Relaxed structures from a DFT study of Ir on Sn's site in SnO2 (P42/mnm)

They can include metastable forms, forms that only their symmetry keeps from distorting, and reference structures, such as a clean host or a free molecule. Many lattices were held, and may come from another functional. Learned potentials proposed many of the starting structures, and made any amorphous part.

A supercell with the defect (1 Ir, 80 O and 39 Sn atoms, charge +2, net moment 1 μB), relaxed in HSE06:
120
Lattice="9.5191 -4.7596 -6.4013 -4.7596 -9.5191 6.4013 -9.5191 4.7596 -6.4013" pbc="T T T"
O 0.881 -0.878 -11.296
O 1.441 -3.268 -9.618
O -1.447 -1.458 -9.611
Sn 0 0 -9.586
O -3.268 1.432 -9.62
O -3.853 -5.722 -7.986
O -0.929 -3.852 -7.998
O 3.845 -3.838 -8.012
Sn -2.374 -2.385 -7.99
Sn 2.384 -2.378 -8.002
O -3.823 -0.929 -8.006
O 0.923 -0.921 -8.007
O -5.659 0.916 -8.004
O -3.435 -8.193 -6.401
O -1.508 -6.262 -6.401
O 3.304 -6.218 -6.401
Sn -4.768 -4.752 -6.401
Sn 0.003 -4.764 -6.401
Sn 4.746 -4.757 -6.401
O -3.3 -3.313 -6.402
O 1.462 -3.305 -6.401
O 6.218 -3.309 -6.402
O -6.211 -1.464 -6.401
O -1.448 -1.462 -6.402
Sn -4.744 -0.017 -6.401
Sn 0 0 -6.402
O -8.057 1.464 -6.402
O -3.299 1.455 -6.401
O -5.639 -8.641 -4.896
O -0.96 -8.602 -4.819
O 3.851 -8.592 -4.802
Sn 7.122 -7.163 -4.76
Sn -7.169 -7.118 -4.813
Sn -2.363 -7.117 -4.761
Sn 2.38 -7.139 -4.8
O -3.853 -5.722 -4.817
O 0.909 -5.687 -4.801
O 5.72 -5.677 -4.819
O -5.687 -3.851 -4.797
O -0.929 -3.852 -4.805
O 3.845 -3.838 -4.79
Sn -7.139 -2.38 -4.8
Sn -2.374 -2.385 -4.813
Sn 2.384 -2.378 -4.801
O -8.592 -0.909 -4.797
O -3.823 -0.929 -4.797
O 0.923 -0.921 -4.796
O -5.66 0.917 -4.799
Sn -7.11 2.358 -4.813
O -1.491 -10.952 -3.219
Sn -0.014 -9.506 -3.202
Sn 4.751 -9.531 -3.197
O -3.313 -8.061 -3.209
O 1.449 -8.058 -3.204
O 6.219 -8.078 -3.179
O -6.201 -6.252 -3.217
O -1.46 -6.201 -3.18
O 3.31 -6.221 -3.204
Sn -4.768 -4.772 -3.204
Sn 4.774 -4.773 -3.203
Sn -9.533 -4.747 -3.199
Sn 0.008 -4.747 -3.197
O -8.069 -3.299 -3.197
O -3.3 -3.319 -3.222
O 1.441 -3.267 -3.184
O -6.209 -1.461 -3.197
O -1.447 -1.458 -3.192
O -10.979 -1.441 -3.221
Sn -9.511 0.012 -3.204
Sn -4.746 -0.012 -3.199
Sn 0 0 -3.218
O -3.268 1.433 -3.182
Sn 2.35 -11.876 -1.589
O 0.9 -10.435 -1.603
O -5.682 -8.598 -1.606
O -0.937 -8.59 -1.604
O 3.833 -8.611 -1.604
Sn -7.143 -7.142 -1.601
Sn -2.385 -7.134 -1.589
Sn 2.38 -7.139 -1.601
O -8.604 -5.682 -1.611
O -3.831 -5.667 -1.597
O 0.927 -5.668 -1.604
O -10.479 -3.842 -1.583
O -5.668 -3.833 -1.6
O -0.906 -3.797 -1.585
Sn -11.882 -2.357 -1.641
Sn -7.139 -2.38 -1.601
Sn -2.398 -2.403 -1.642
Sn 2.41 -2.403 -1.589
O -8.61 -0.927 -1.6
O -3.8 -0.918 -1.583
O 0.88 -0.878 -1.505
O -1.46 -10.974 0
O 3.297 -10.983 0
Sn -0.015 -9.503 0
O -3.311 -8.057 0
O 1.451 -8.055 0
O -10.977 -6.211 0
O -6.222 -6.215 0
O -1.459 -6.206 0
Sn -9.505 -4.763 0
Sn -4.763 -4.755 0
Sn 0.009 -4.767 0
O -8.063 -3.301 0
O -3.252 -3.257 0
O -1.323 -1.325 0
Ir 0 0 0
O 0.9 -10.436 1.603
O -5.682 -8.598 1.605
O -0.937 -8.59 1.605
Sn -7.144 -7.141 1.601
Sn -2.385 -7.134 1.589
O -8.604 -5.681 1.611
O -3.831 -5.667 1.597
O -0.906 -3.798 1.585
O -1.492 -10.952 3.219
O -3.313 -8.061 3.209
O -6.201 -6.252 3.217
O -5.64 -8.642 4.896

A supercell with the defect (1 Ir, 80 O and 39 Sn atoms, charge +2, net moment 3 μB), relaxed in HSE06:
120
Lattice="9.5191 -4.7596 -6.4013 -4.7596 -9.5191 6.4013 -9.5191 4.7596 -6.4013" pbc="T T T"
O 0.883 -0.879 -11.344
O 1.439 -3.268 -9.626
O -1.429 -1.442 -9.628
Sn 0.001 -0.001 -9.579
O -3.26 1.431 -9.628
O -3.847 -5.7 -7.992
O -0.919 -3.842 -8.003
O 3.846 -3.833 -8.014
Sn -2.366 -2.386 -7.996
Sn 2.383 -2.382 -8.005
O -3.807 -0.929 -8.011
O 0.923 -0.923 -8.008
O -5.643 0.906 -8.005
O -3.383 -8.132 -6.401
O -1.491 -6.241 -6.401
O 3.3 -6.216 -6.401
Sn 0.004 -4.764 -6.401
Sn 4.746 -4.758 -6.401
Sn -4.76 -4.747 -6.401
O -3.294 -3.304 -6.401
O 1.462 -3.304 -6.401
O 6.208 -3.292 -6.401
O -6.206 -1.463 -6.401
O -1.444 -1.46 -6.401
Sn -4.727 -0.027 -6.401
Sn 0 0.001 -6.401
O -8.046 1.448 -6.401
O -3.291 1.452 -6.401
O -5.642 -8.641 -4.945
O -0.95 -8.6 -4.819
O 3.845 -8.596 -4.798
Sn -7.188 -7.092 -4.815
Sn -2.381 -7.131 -4.791
Sn 2.379 -7.139 -4.799
Sn 7.14 -7.148 -4.79
O -3.848 -5.7 -4.811
O 0.913 -5.683 -4.798
O 5.71 -5.679 -4.819
O -5.683 -3.843 -4.799
O -0.919 -3.842 -4.8
O 3.846 -3.834 -4.789
Sn -7.14 -2.379 -4.801
Sn -2.366 -2.386 -4.806
Sn 2.383 -2.382 -4.798
O -8.596 -0.916 -4.799
O -3.807 -0.929 -4.791
O 0.924 -0.923 -4.795
O -5.643 0.906 -4.798
Sn -7.092 2.334 -4.814
O -1.499 -10.95 -3.227
Sn -0.021 -9.498 -3.208
Sn 4.759 -9.518 -3.196
O -3.331 -8.076 -3.227
O 1.449 -8.058 -3.202
O 6.233 -8.061 -3.194
O -6.198 -6.25 -3.226
O -1.474 -6.217 -3.195
O 3.31 -6.221 -3.203
Sn -4.76 -4.759 -3.206
Sn 0 -4.76 -3.196
Sn 4.78 -4.78 -3.208
Sn -9.54 -4.739 -3.193
O -8.07 -3.298 -3.199
O -3.286 -3.301 -3.207
O 1.439 -3.268 -3.177
O -10.993 -1.458 -3.207
O -6.209 -1.461 -3.199
O -1.429 -1.442 -3.175
Sn -9.519 0 -3.205
Sn -4.739 -0.02 -3.193
Sn 0.002 -0.001 -3.223
O -3.26 1.431 -3.174
Sn 2.331 -11.851 -1.587
O 0.883 -10.424 -1.603
O -5.682 -8.596 -1.608
O -0.953 -8.589 -1.61
O 3.836 -8.603 -1.603
Sn -7.142 -7.137 -1.604
Sn -2.394 -7.131 -1.595
Sn 2.38 -7.139 -1.601
O -8.605 -5.685 -1.613
O -3.841 -5.676 -1.602
O 0.923 -5.676 -1.603
O -10.469 -3.841 -1.582
O -5.674 -3.836 -1.603
O -0.912 -3.818 -1.591
Sn -11.899 -2.371 -1.611
Sn -7.14 -2.38 -1.602
Sn -2.379 -2.388 -1.611
Sn 2.427 -2.425 -1.587
O -8.606 -0.923 -1.603
O -3.809 -0.919 -1.582
O 0.883 -0.878 -1.459
O -1.468 -10.971 0
O 3.286 -10.967 0
Sn -0.034 -9.49 0
O -3.316 -8.057 0
O 1.446 -8.056 0
O -10.967 -6.228 0
O -6.221 -6.216 0
O -1.466 -6.213 0
Sn -9.505 -4.762 0
Sn -4.764 -4.755 0
Sn 0 -4.771 0
O -8.06 -3.304 0
O -3.268 -3.278 0
O -1.376 -1.388 0
Ir -0.001 0.001 0
O 0.882 -10.424 1.603
O -5.681 -8.597 1.609
O -0.953 -8.589 1.61
Sn -7.141 -7.137 1.604
Sn -2.394 -7.131 1.595
O -8.605 -5.685 1.613
O -3.841 -5.676 1.602
O -0.912 -3.818 1.591
O -1.499 -10.95 3.226
O -3.331 -8.076 3.227
O -6.198 -6.251 3.226
O -5.641 -8.641 4.946
